Computed values

At the MACE-MPA-0 (machine-learned potential) level, C1 Ge3 Pb2 Ta2 [Pmm2] shows a cell volume per atom of 24 Å³ per atom.
At the LDA level, Rb2SICl3Br2 [Fmm2] shows a cell volume per atom of 28 Å³ per atom.
At the LDA level, Mg4CuGa [I422] (-3% biaxial strain in the (100) plane) shows a cell volume per atom of 18 Å³ per atom.
At the PBEsol level, InSn [I41/amd] shows a cell volume per atom of 26 Å³ per atom.
At the r2SCAN level, N1 Ta1 Ti3 [Pm3̄m] shows a cell volume per atom of 14 Å³ per atom.
According to HSE06, Al2 As2 Ga1 P1 [P3m1] (-1.2% isotropic strain within the (0001) plane) has a cell volume per atom of 22 Å³ per atom.
At the PET-OMat-S (machine-learned potential) level, Ba1 Ni3 [R3̄m] shows a cell volume per atom of 20 Å³ per atom.
At the vdW-DF3-opt2 level, Se1 Ta1 Te3 Zr1 [P3m1] shows a cell volume per atom of 27 Å³ per atom.
According to r2SCAN, Br6 Cs1 In2 Rb1 [Cm] has a cell volume per atom of 43 Å³ per atom.
According to PET-OMAD-S (machine-learned potential), C1 Cu1 N1 Se1 [R3m] has a cell volume per atom of 19 Å³ per atom.
At the r2SCAN level, Cd2 Cs2 Po2 S1 [C2/m] shows a cell volume per atom of 40 Å³ per atom.
According to HSE06, NaGaGeSe2S2 [C2] has a cell volume per atom of 26 Å³ per atom.
According to r2SCAN+rVV10, Ag2CdSe4 [I41/a] (at 8 GPa) has a cell volume per atom of 20 Å³ per atom.
According to PBEsol, Mg2Y2LuIn [P-3m1] (-0.75% biaxial strain in the (0001) plane) has a cell volume per atom of 25 Å³ per atom.
At the SG4 level, F6 Sn1 Sr1 [R3̄] shows a cell volume per atom of 21 Å³ per atom.
According to N12, Al2 B4 N5 Sb1 [R3] has a cell volume per atom of 10 Å³ per atom.
At the PET-MAD-S 1.6 (machine-learned potential) level, Ge1 In2 Ni3 [P6/mmm] (-0.8% isotropic strain within the (112̄0) plane) shows a cell volume per atom of 16 Å³ per atom.
According to optB88-vdW, Cd3 Mg1 S1 Te3 [Pm] has a cell volume per atom of 33 Å³ per atom.
At the r2SCAN level, Ca1 Ge1 Hf1 O5 [C2/c] shows a cell volume per atom of 13 Å³ per atom.
According to PBEsol+D3(BJ), ordered BeSe₀.₄Te₀.₆ [I4̄m2] has a cell volume per atom of 19 Å³ per atom.
At the PBEsol level, Al1 V2 [Fmmm] shows a cell volume per atom of 14 Å³ per atom.
According to PET-OMat-S (machine-learned potential), Au2 Ba1 P2 Sr1 [Imm2] has a cell volume per atom of 25 Å³ per atom.
At the PBEsol level, magnesium selenide [Cm] shows a cell volume per atom of 26 Å³ per atom.
At the PET-MAD-S 1.6 (machine-learned potential) level, ordered NbAs₀.₂₅P₀.₇₅ [Pmm2] (-3% isotropic strain within the (001) plane) shows a cell volume per atom of 16 Å³ per atom.
According to HSE12, Ge1 Ti2 Zn1 [I4/mmm] has a cell volume per atom of 15 Å³ per atom.
At the r2SCAN+rVV10 level, C1 Cl1 O2 Si1 [C2/m] shows a cell volume per atom of 18 Å³ per atom.
According to EAM (force field), Au2 Mo1 Pd2 [P3̄m1] has a cell volume per atom of 16 Å³ per atom.
At the CHGNet 0.3.0 (machine-learned potential) level, Ge2 Mo1 Si2 Ti1 [Amm2] (-2% uniaxial deformation along [001]) shows a cell volume per atom of 15 Å³ per atom.
According to r2SCAN+D3(BJ), Se8 Sn3 Ti1 [P2/m] (+3.6% uniaxial deformation along [100]) has a cell volume per atom of 26 Å³ per atom.
According to mBEEF, In2 Lu1 N4 Sc1 [P2/m] has a cell volume per atom of 13 Å³ per atom.
At the HSE06 level, Al2 As3 B2 P1 [Cm] shows a cell volume per atom of 18 Å³ per atom.
According to PBEsol, LaRh2Zn3 [P6/mmm] (+2% uniaxial strain along [1-100]) has a cell volume per atom of 17 Å³ per atom.